{"formula": "aqueous Si-Ge scission with OH⁻ as the etching species (SiH(GeH3)F-GeH3 cluster for SiGe)", "case": "associative pathway, 3 additional explicit waters, etchant concentration 1 mol/L", "xc": "LC-ωPBE-D3(BJ)/SMD//B3LYP-D4", "remark": "this method missed its lab check; the change with temperature is unreliable; rough, as its top isn't a saddle; ωB97M-V's barriers for Ge and SiGe are far above those from measured etch rates", "log10 of the Eyring rate constant per bond (s⁻¹) at 80 °C and 1 M etchant": 5.3}
{"formula": "the aqueous cleavage of the Ga-N bond of [Ga(OH)3-NH2]⁻ (a cluster model of GaN in an alkali) by HF with H3O⁺", "case": "3 further explicit waters, etchant at 1 mol/L, its parts already together, a path on which the metal first binds the new group", "xc": "ωB97M-V/C-PCM//B3LYP-D4", "remark": "this method missed its lab check; the change with temperature is unreliable; the metal has fewer neighbors than in many solids, so may react far more easily than its film; the metal may hold too few waters; ωB97M-V's barriers on metals are below measured ones", "log10 of the Eyring rate constant per bond (s⁻¹) at 80 °C and 1 M preassociated etchant": 8.2}
{"formula": "aqueous cleavage of the Si-Ge bond of SiH-Ge at a corner of a ten-atom cage cut from silicon and capped with H, as on a (111) face, with Si elsewhere (a cluster model of SiGe) by OH⁻", "case": "with 3 extra water molecules treated explicitly, 1 mol L⁻¹ etchant, direct pathway involving no adduct", "xc": "LC-ωPBE-D3(BJ)/SMD//B3LYP-D4", "remark": "this method missed its lab check; the change with temperature is unreliable; ωB97M-V's barriers for Ge and SiGe are far above those from measured etch rates", "log10 of the Eyring rate constant per bond (s⁻¹) at 80 °C and 1 M etchant": 2.1}
{"formula": "aqueous-phase Si–N bond breaking by H3PO4 in silicon nitride modeled by the Si(NHSiH3)2(NH2)-NH2 cluster", "case": "associative pathway, 3 additional explicit waters, etchant concentration 1 mol/L", "xc": "PBE0-D3(BJ)/SMD//B3LYP-D4", "remark": "this method missed its lab check; the change with temperature is unreliable; ωB97M-V's Si-N barriers are far below those from measured etch rates", "log10 of the Eyring rate constant per bond (s⁻¹) at 80 °C and 1 M etchant": 8.7, "log10 of the Eyring rate constant per bond (s⁻¹) at 160 °C and 1 M etchant": 7.8}
{"formula": "aqueous Ge-Sn scission with F⁻ as the etching species (Ge(OH)3-SnH3 cluster for GeSn)", "case": "associative pathway, 3 additional explicit waters, etchant concentration 1 mol/L", "xc": "PBE0-D3(BJ)/SMD//B3LYP-D4", "remark": "this method missed its lab check; the change with temperature is unreliable", "log10 of the Eyring rate constant per bond (s⁻¹) at 80 °C and 1 M etchant": -5.2}
{"formula": "aqueous reaction between the H2F3⁻ anion and Si(SiH3)3-H (a cluster analogue of silicon) that breaks the Si–H bond", "case": "associative pathway, 3 additional explicit waters, etchant concentration 1 mol/L", "xc": "r²SCAN-D4/SMD//B3LYP-D4", "remark": "this method missed its lab check; the change with temperature is unreliable", "log10 of the Eyring rate constant per bond (s⁻¹) at 80 °C and 1 M etchant": 0.5}
{"formula": "the aqueous cleavage of the Si-N bond of Si(NHSiH3)(NH2)2-NH2 (a cluster model of silicon nitride) by HF", "case": "3 further explicit waters, etchant at 1 mol/L, associative path", "xc": "r²SCAN-D4/SMD//B3LYP-D4", "remark": "this method missed its lab check; the change with temperature is unreliable; ωB97M-V's Si-N barriers are far below those from measured etch rates", "log10 of the Eyring rate constant per bond (s⁻¹) at 80 °C and 1 M etchant": 10.2}
{"formula": "aqueous-phase scission of the aluminum–nitrogen bond in Al(OH)2(H2O)-NHAl(OH)2(H2O) (a molecular model for AlN) by HCl", "case": "via initial addition of the incoming ligand to the metal, 1 M etchant as a preformed complex, 3 added explicit waters", "xc": "PBE0-D3(BJ)/SMD//B3LYP-D4", "remark": "this method missed its lab check; the change with temperature is unreliable; the metal has fewer neighbors than in many solids, so may react far more easily than its film; the metal may hold too few waters; ωB97M-V's barriers on metals are below measured ones; forms with a further bridge, which can be much lower, were left out", "log10 of the Eyring rate constant per bond (s⁻¹) at 80 °C and 1 M preassociated etchant": 5.4}
{"formula": "aqueous cleavage of the Si-O bond of Si(OH)3-OB(OH)3⁻ (a cluster model of borosilicate glass) by F⁻", "case": "associative pathway, 3 additional explicit waters, etchant concentration 1 mol/L", "xc": "ωB97M-V/C-PCM//B3LYP-D4", "remark": "this method missed its lab check; the change with temperature is unreliable; continuum solvation is poor at so high a charge", "log10 of the Eyring rate constant per bond (s⁻¹) at 80 °C and 1 M etchant": 0.0}
{"formula": "aqueous cleavage of the Si-O bond of SiF2-O in the ring SiF2O(SiH2O)3 (a cluster model of SiO2) by F⁻", "case": "associative pathway, 3 additional explicit waters, etchant concentration 1 mol/L", "xc": "r²SCAN-D4/SMD//B3LYP-D4", "remark": "this method missed its lab check; the change with temperature is unreliable", "log10 of the Eyring rate constant per bond (s⁻¹) at 80 °C and 1 M etchant": 6.9}
{"formula": "aqueous cleavage of the Si-O bond of Si(CH2NH2)(OH)2-OSiH3 (a cluster model of a low-k film or a silane's monolayer) by F⁻", "case": "associative pathway, 3 additional explicit waters, etchant concentration 1 mol/L", "xc": "PBE0-D3(BJ)/SMD//B3LYP-D4", "remark": "this method missed its lab check; the change with temperature is unreliable", "log10 of the Eyring rate constant per bond (s⁻¹) at 80 °C and 1 M etchant": 5.5}
{"formula": "aqueous cleavage of the Si-O bond of SiH-O at a corner of the cage Si4O6, whose other corners bear H (a cluster model of hydrogen silsesquioxane) by HF2⁻", "case": "associative pathway, 3 additional explicit waters, etchant concentration 1 mol/L", "xc": "ωB97M-V/C-PCM//B3LYP-D4", "remark": "this method missed its lab check; the change with temperature is unreliable; rough, as its top isn't a saddle", "log10 of the Eyring rate constant per bond (s⁻¹) at 80 °C and 1 M etchant": 5.8}